Calculated properties

Task: estimate the LAK on r2SCAN geometries result for an O atom (bonded to 2 Ga and 1 Zn; 2.80 Å from the defect) at an O vacancy holding two H (charge +2; as one H on metal and a hydroxyl; the missing O was bonded to 2 In and 1 Zn; nearest metals In at 2.0 Å, Zn at 2.5 Å, Zn at 2.8 Å, Zn at 3.7 Å and Ga at 4.0 Å) in amorphous InGaZnO4 of low density (4.75 g/cm³) (remark: such values missed their lab check; a learned potential made the glass; includes a lasting rearrangement of the glass).
Answer: ¹⁷O quadrupolar coupling constant C_Q 3.74 MHz